First-principles data

Formula; Symmetry; Case; Functional; Result
nickel disilicide; Fm-3m, #225; randomly located hydrogen interstitial defects (H_i), N_defects/N_sites = 2.9/100; DFT (PBEsol); "theoretical density 4.87 g/cm^3; volumetric strain with respect to the ideal crystal with an equal number of sites (error bar of at least 0.5 percentage points) 0.0 %"
polar orthorhombic (Pca21) ZrO2 with Mg on 3.12% of the cation sites and compensating vacancies on 1.56% of the O sites; -; (001) film at +1% biaxial strain, one quasi-random Zr31MgO63 cell; r²SCAN+rVV10; "calculated density 5.828 g/cm^3; effective phonon frequency of the polar modes 294 cm-1"
wurtzite AlN doped with 8.33% B on the cation sites; -; (0001) film, equibiaxial strain +1%, one SQS realization, cell contents Al44B4N48; r²SCAN+rVV10; "calculated density 3.260 g/cm^3; effective frequency of polar phonons polarized perpendicular to c 653 cm-1; effective IR-active phonon frequency for E ∥ c 609 cm-1"
monoclinic P21/c HfO2 doped with 12.5% Te on the cation sites; -; no applied stress, one SQS realization with cell contents Hf28Te4O64; r²SCAN+rVV10; "calculated density 9.648 g/cm^3; effective phonon frequency of the polar modes 313 cm-1"